cubic NiAl (110) on an orthorhombic perovskite BaTiO$_3$ (010) substrate | r2SCAN+rVV10 with HSE06 band edges (remark: this method failed a lab check: a barrier's change between two metals on one substrate) | Schottky barrier to the conduction band: 0.13 eV | Schottky barrier to the valence band: 3.39 eV
orthorhombic Ca$_2$SiO$_4$ (100) covered by CaF2-type NiSi$_2$ (111) | r2SCAN+rVV10 (remark: this method failed a lab check: work of separation) | work of separation (WoS): 0.80 J/m2
YAs in contact with 3C-SiC (110) | r2SCAN with HSE06 band edges (remark: this method failed its lab check) | Schottky barrier to the conduction band: 0.59 eV | Schottky barrier to the valence band: 1.63 eV
Ir(001) on MgGa2O4(001) (spinel structure) | r2SCAN+rVV10 with HSE06 band edges | Schottky barrier to the conduction band: 1.79 eV
a-B$_{0.5}$Mg$_{0.5}$O$_{0.91}$N$_{0.23}$/4H-SiC heterojunction | dielectric-dependent PBE0 (remark: a learned potential made the glass) | theoretical insulator band gap: 6.876 eV
Pd (111)/Si-ended Ti$_3$SiC$_2$ (0001) interface | r2SCAN+rVV10 (remark: this method failed its lab check) | interfacial cleavage energy: 4.85 J/m2 | work of adhesion (capped at twice the metal surface energy): 3.78 J/m2 | wetting angle: 0 degrees
tetragonal AlInAs$_2$ (100) [zincblende (110)] covered by hexagonal NiAs (10$\bar{1}$0) | r2SCAN+rVV10 (remark: this method failed a lab check: work of separation) | work of separation (WoS): 0.98 J/m2
Pm-3m Ba3SnO(100) on I-42d ZnSnAs2(100) | r2SCAN+rVV10 | minimum interfacial distance: 3.14 Å | interface dipole potential step ΔV: -2.25 eV
a-B$_{0.6}$Nb$_{0.4}$O$_{1.9}$/4H-SiC heterojunction | r2SCAN with hybrid band edges (remark: a learned potential made the glass) | valence-edge offset (hole barrier): 2.639 eV
Ir (111)/CaSnO$_3$ (001) interface | r2SCAN+rVV10 | interfacial separation: 1.90 Å
Au (111)/anatase-structured TiO$_2$ (101) interface | r2SCAN+rVV10 with HSE06 band edges | Schottky barrier to the conduction band: 0.37 eV; vs measured: Au on TiO2 (amorphous): Schottky barrier for electrons 0.75 eV (303 K, ideality factor 15.6, ALD film, nanostructured Au contacts, I-V)
I-42d AgAlTe2(110) on F-43m InAs(110) | r2SCAN+rVV10 (remark: not checked against measurements) | valence band offset (AgAlTe$_2$ relative to InAs): -0.05 eV | conduction band offset (AgAlTe$_2$ relative to InAs): 1.50 eV
interface of AlAs with GaAs$_{0.875}$P$_{0.125}$, strained to GaAs$_{0.9375}$Sb$_{0.0625}$ (001) | HSE06+SOC | conduction band offset (GaAs$_{0.875}$P$_{0.125}$ relative to AlAs): -0.072 eV | valence band offset (AlAs relative to GaAs$_{0.875}$P$_{0.125}$): -0.572 eV | theoretical E$_g$(AlAs): 1.971 eV | theoretical E$_g$(GaAs$_{0.875}$P$_{0.125}$): 1.327 eV
monoclinic MoTe$_2$ (001) on a monoclinic SrSiO$_3$ (10$\bar{1}$) substrate | r2SCAN+rVV10 with HSE06 band edges (remark: this method failed a lab check: a barrier's change between two metals on one substrate) | Schottky barrier to the conduction band: 2.74 eV | Schottky barrier to the valence band: 3.71 eV
Ir (001)/β-silicon nitride-structured Si$_3$N$_4$ (10$\bar{1}$0) interface | r2SCAN+rVV10 (remark: this method failed its lab check) | interfacial cleavage energy: 3.07 J/m2 | work of adhesion (capped at twice the metal surface energy): 3.07 J/m2 | wetting angle: 98 degrees
Ti on GaP(110) | r2SCAN with HSE06 band edges (remark: this method failed a lab check: a barrier's change between two contacts on one III–V crystal; this method failed a lab check: a barrier's change between two nitrides or other such compounds on Si or Ge) | Schottky barrier to the conduction band: 1.24 eV | Schottky barrier to the valence band: 0.99 eV; vs measured: Ti on GaP: Schottky barrier for electrons 1.12 eV (300 K, n-type, highest reported value), Schottky barrier for holes 1.03 eV ((110) face, laterally homogeneous, image-force corrected, I/V)
interface of In$_{0.1875}$Al$_{0.8125}$As with GaP$_{0.6875}$Sb$_{0.3125}$, strained to GaAs (110) | HSE06+SOC | conduction band offset (GaP$_{0.6875}$Sb$_{0.3125}$ relative to In$_{0.1875}$Al$_{0.8125}$As): 0.207 eV | valence band offset (In$_{0.1875}$Al$_{0.8125}$As relative to GaP$_{0.6875}$Sb$_{0.3125}$): -0.510 eV | theoretical E$_g$(In$_{0.1875}$Al$_{0.8125}$As): 1.779 eV | theoretical E$_g$(GaP$_{0.6875}$Sb$_{0.3125}$): 1.477 eV
monoclinic As$_2$Se$_3$ (010) covered by hexagonal MoP (10$\bar{1}$1) | r2SCAN+rVV10 (remark: this method failed a lab check: work of separation) | work of separation (WoS): 1.20 J/m2
a-ZrO$_2$–Ga interface | r2SCAN with HSE06 band edges (remark: a learned potential made the glass; doubtful) | Schottky barrier to the valence band: 3.938 eV
tetragonal AlInAs$_2$ (100) [zincblende (110)] on a monoclinic Gd$_3$BiO$_3$ (100) substrate | r2SCAN+rVV10 with HSE06 band edges (remark: 4f levels left out) | valence band offset (AlInAs$_2$ relative to Gd$_3$BiO$_3$): -1.27 eV | conduction band offset (AlInAs$_2$ relative to Gd$_3$BiO$_3$): -0.49 eV
a-HfO$_2$–crystalline Mo$_3$Cr interface | r2SCAN (remark: a learned potential made the glass) | work function of the separated electrode: 4.635 eV | unrelaxed work of separation: 2.458 J/m2
ScPd2Ga on 4H-SiC(0001) | r2SCAN | interface energy: 1.38 J/m2
orthorhombic TaVO$_5$ (101) on a cubic C (100) substrate | r2SCAN+rVV10 with HSE06 band edges | valence band offset (TaVO$_5$ relative to C): -1.91 eV | conduction band offset (TaVO$_5$ relative to C): -3.72 eV
vertical SnSe$_2$/Sb$_2$Te$_2$Se heterostructure of monolayers | HSE06 with r2SCAN's spin-orbit shift (remark: unreliable, as it has next to no gap) | theoretical E$_g$(Sb$_2$Te$_2$Se): 0.762 eV | theoretical E$_g$(SnSe$_2$): 1.452 eV